First-principles data

| Crystal | Symmetry | Method | Result |
|---|---|---|---|
| K2PdH6 | Fm-3m | HSE | calculated E_gap 4.4 eV |
| Cs3AgSi4 | Pmmn | HSE | calculated E_gap 1.7 eV |
| CaIrGe2 | Cmcm | r²SCAN | small-sphere absorption in water over the 400–700 nm range 24 μm²/μm³; small-sphere absorption in water over the 700–1350 nm range 7.4 μm²/μm³ |
| Ca8Al3 | P-1 | r²SCAN | density of states at the Fermi level 0.34 per eV per atom |
| AgZnFeF6 | P-31c | r2SCAN with spin–orbit coupling | anisotropy constant K 0.017 MJ/m³; magnetic anisotropy energy (MAE) 0.013 meV per magnetic atom |
| Tl3NpGe2Se6 | C2/m | r2SCAN+rVV10 | total DOS at the Fermi energy calculated with SOC 0.44 per eV per atom |
| delafossite AgFeO2 | R-3m | r2SCAN+U | mean net atomic charge of Ag from Bader analysis 0.53 e; mean net atomic charge of Fe from Bader analysis 1.92 e; mean net atomic charge of O from Bader analysis -1.23 e |
| Na2(BrO3)(ClO3) | P21 | r²SCAN | VB1–VB2 splitting 0.00 eV |
| K3Cr2HfSe6 | C2/m | r2SCAN+rVV10 | average Bader volume of K 20.6 Å3; average Bader volume of Cr 11.9 Å3; average Bader volume of Hf 13.4 Å3; average Bader volume of Se 32.4 Å3 |
| Cs2TiGe3O9 | P63/m | r²SCAN | electron effective mass m* 1.90 m_0 |
| YMgPt4Ga2 | R-3m | r²SCAN | Mg–Pt nearest-neighbor distance 2.54 angstrom; Pt–Ga nearest-neighbor distance 2.56 angstrom; Y–Pt nearest-neighbor distance 3.01 angstrom |
| Mn3Ni | P63/mmc | r²SCAN | real part of the relative permittivity at 633 nm 3.6; optical dielectric constant (imaginary part, 633 nm) 26 |
| BaPd4SnP2 | P4/mmm | r²SCAN | electron occupation of the 5p subshell per tin atom 2.5; mean energy of the filled tin 5p states measured from the Fermi level -3.76 eV; electron occupation of the 3p subshell per phosphorus atom 3.9; mean energy of the filled phosphorus 3p states measured from the Fermi level -3.58 eV |
| CsLiNd2S4 | Cmcm | r2SCAN+rVV10 | electron effective mass m* 0.58 m_0 |
| C38H38O4 | P-1 | r2SCAN with spin–orbit coupling | valence-band spin splitting Δv 0.00 meV; linear spin-splitting coefficient for holes 0.00 eV Å; energy separation of the spin-split conduction bands 0.00 meV; conduction-band spin-splitting constant α 0.00 eV Å |
| CaSc3In4 | R-3m | r²SCAN | density of states at the Fermi level 0.66 per eV per atom |
| C20H22CdN8O6 | P-1 | r2SCAN+rVV10 | electron effective mass at 26° from [110] 3.6 m_0; electron effective mass at 23° from [1−10] 5.5 m_0; me* (6° from [001]) 18 m_0 |
| Ti2Ni4Zn3 | C2/m | r²SCAN | average Bader volume of Ti 9.6 Å3; average Bader volume of Ni 13.6 Å3; average Bader volume of Zn 12.7 Å3 |
| Sc4ZnC2Bi | P-6m2 | r²SCAN | total DOS at the Fermi energy calculated with SOC 0.44 per eV per atom |
| Sr3Cu4Sb4 | Immm | r²SCAN | real part of the relative permittivity at 633 nm 18; optical dielectric constant (imaginary part, 633 nm) 14 |
| Y4SbAsS2 | P2/m | r²SCAN | mean energy of the filled arsenic 4s states measured from the Fermi level -11.33 eV; electron occupation of the 4p subshell per arsenic atom 4.0; mean energy of the filled arsenic 4p states measured from the Fermi level -3.20 eV; electron occupation of the 3p subshell per sulfur atom 4.7; mean energy of the filled sulfur 3p states measured from the Fermi level -5.26 eV |
| Sc4Ni3Cu2 | C2/m | r²SCAN | reflectance at 450 nm 47 %; reflectance at 550 nm 49 %; reflectance at 633 nm 51 %; reflectance at 650 nm 51 % |
| K3CuSn4 | Pmmn | r²SCAN | energy above the hull (EAH) 2 meV atom⁻¹; atomisation energy per atom 2.72 eV/atom; density ρ 3.84 g/cm³; formation energy with SOC -0.283 eV/atom |
| NH4NaMnP2O7·3H2O | Cc | r2SCAN+U | average manganese spin moment with its induced spin polarisation included 5 μB |
| TaRu2 | Cmmm | r²SCAN | total DOS at the Fermi energy calculated with SOC 0.95 per eV per atom; atomisation energy per atom including spin-orbit effects 6.84 eV/atom |
| Tl3CeBr2Cl6 | P2/m | r2SCAN+rVV10 | formation energy per atom -1.5 eV/atom |
| Mg3Mn2O8 | Cmce | r2SCAN+U | formation energy per atom -2.1 eV/atom |
| Sr2TiNbO6 | P4/mmm | r2SCAN+U | L* (CIELAB colour) 25; CIELAB a* -6; CIELAB yellow-blue coordinate b* -20; CIELAB chroma C* 21 |
| CeMgPN | R-3m | r²SCAN | energy above the hull (EAH) 55 meV atom⁻¹; atomisation energy per atom 4.79 eV/atom; density ρ 4.70 g/cm³ |
| Y2Rh2Ag | P4/mbm | r²SCAN | L* (CIELAB colour) 81; CIELAB a* 0.00; CIELAB yellow-blue coordinate b* 1; CIELAB chroma C* 1 |
| Nb5As4 | I4/m | r²SCAN | electron occupation of the 4d subshell per niobium atom 4.3; mean energy of the filled niobium 4d states measured from the Fermi level -2.36 eV; electron occupation of the 4s subshell per arsenic atom 1.5; mean energy of the filled arsenic 4s states measured from the Fermi level -11.25 eV; electron occupation of the 4p subshell per arsenic atom 3.5; mean energy of the filled arsenic 4p states measured from the Fermi level -3.38 eV |
| Ba2ThS4 | Pbam | r2SCAN with spin–orbit coupling | valence-band spin splitting Δv 0.00 meV; linear spin-splitting coefficient for holes 0.00 eV Å; energy separation of the spin-split conduction bands 0.00 meV; conduction-band spin-splitting constant α 0.00 eV Å |